silicon (Si), complex of Ga at a substitutional site and Se at a substitutional site, charge 0, spin 1/2, about C3v symmetry, nucleus: Se with 3 Si at 2.49 Å and 1 Ga at 2.63 Å, part of the defect, 2.49 Å from the atom with the most spin
functional: PBEsol on HSE06 geometries
remark: probably depends on the cell's size
net spin on the atom (in its Voronoi cell): 0.039 electrons

reaction Ni(acac)2* → Ni(CH3C(O)CC(CH3)O)(acac)* + H* on Al/Ni-terminated NiAl(110) precovered with 3.0 C2H5 per nm², 1.64 nm² cell, acac: acetylacetonate
functional: harmonic transition-state theory on optB88-vdW//rev-vdW-DF2
remark: the same calculation in rev-vdW-DF2 missed its lab check on clean surfaces' barriers; any barrier to entering the layer is left out; may be too fast, as any rise to the separated fragments isn't counted
log10 of the reaction probability per collision from the gas (300 °C, if the layer doesn't block it): -3.6

molybdenum phosphide (MoP) [P-6m2], Ga diffusing by the vacancy mechanism, substituting for P, as a complex with a vacant P site
functional: RPBE on r2SCAN geometries
remark: the same calculation in r2SCAN missed its lab check
activation energy of diffusion at a fixed vacancy concentration: 1.81 eV

a-InGaZnO4 (6.9 OH/nm²), band of the Hf-O stretch of OH bonded to Ga and Hf (one mode per cell) at the reacting site after the step O-HfCl3* + H2O → O-HfCl2(OH)* + HCl (earlier: HfCl4 binds at O-H and loses Cl as HCl), A_cell = 1.2 nm²
functional: r2SCAN+rVV10
remark: one small patch, and a learned potential made the glass; other bonds also changed, which the equation doesn't show; the product may have lower forms
mean length of the stretching bonds: 2.118 Å
Cartesian force constant between the bond's two atoms (along the bond): 7.0 eV/Å²
share of the named motion in the band: 49 %

C diffusion along the Σ5 (210)[001] symmetric tilt grain boundary in bcc W
functional: RPBE
remark: the same calculation in r2SCAN missed its lab check
activation energy including any defect formation (along [1-20]): 1.87 eV

Mo((CH3)3CN)2(N(CH3)2)2 adsorbed on Mo(321) precovered with 1.8 (CH3)3CN per nm², lateral cell area: 1.67 nm²
functional: r2SCAN+rVV10//rev-vdW-DF2
remark: the same calculation in rev-vdW-DF2 missed its lab check on clean surfaces; it may split as it lands
adsorption energy (negative if bound): -4.21 eV

gallium arsenide (GaAs), complex of a S-for-As substitution and an As-site vacancy, at the energy minimum of the migration path
functional: PBEsol
remark: a rival form or path lies close; the same calculation in r2SCAN missed its lab check
lowest principal value of the elastic dipole (positive if it expands the crystal) (charge -2, Fermi level at the valence band top): -15.4 eV
middle principal value of the elastic dipole (positive if it expands the crystal) (charge -2, Fermi level at the valence band top): -4.2 eV
highest principal value of the elastic dipole (positive if it expands the crystal) (charge -2, Fermi level at the valence band top): -0.6 eV

TS1 in water for HF, accompanied by H3PO4, cleaving the Si-N bond of Si(OH)F2-NHSiH3 (cluster model for silicon nitride), 3 further explicit waters, etchant at 1 mol/L, its parts already together, associative path; at this point: Si-F forms
functional: B3LYP-D4/C-PCM
Si-N distance (bond to the leaving group): 1.715 Å
magnitude of the imaginary frequency: 152 cm-1
Si-F distance (forming bond): 2.347 Å
angle between the forming bond and the bond to the leaving group: 82 degrees

amorphous Ga-Zn oxide (Ga:Zn = 1:5), O atom (bonded to 1 Ga and 3 Zn; 2.91 Å from the defect) at an O vacancy with one H 2.6 Å away (charge -1; as H on metal; the missing O was bonded to 1 Ga and 2 Zn; the metals nearest to the vacant site are Zn at 1.4 Å, Zn at 1.5 Å, Zn at 1.8 Å, Ga at 2.5 Å and Zn at 2.9 Å)
functional: r2SCAN
remark: such values missed their lab check; a learned potential made the glass; it may ionize in a larger cell; metals trap two of the electrons, and in HSE06 such forms are almost never as stable as charge +1
quadrupole coupling C_Q of ¹⁷O: 2.14 MHz
field-gradient asymmetry η: 0.74

a bilayer of α-In2Se3-type Al2Te3 (fourfold side up) on α-In2Se3-type Al2Te3 (fourfold side down) in AbBcA AcBbA stacking, sites lettered from the bottom, anions in capitals
functional: LDA
remark: not checked against measurements
energy relative to AbBcA BaCcB stacking: 87.13 meV per unit cell
interlayer spacing between the facing atomic planes: 4.123 Å

rutile TiO2 with 2 Al for Ti and 1 O vacancy in 8 formula units, lowest arrangement found, (101) film strained 50% of the way to the lattice of IrO2, space group P1, the ideal rutile cell's axes
functional: PBEsol
remark: not checked against measurements; the film keeps a shear from its dopants' order
lattice constant a: 4.573 Å
lattice constant b: 4.511 Å
lattice constant c: 2.951 Å

volume diffusion of Ti in fcc Cu
functional: RPBE
remark: the same calculation in r2SCAN missed its lab check
energy of the substitutional Ti above the most stable state of Ti there: 0.00 eV
energy of the pair of substitutional Ti and a vacancy on Cu sites above the most stable state of Ti there: 0.98 eV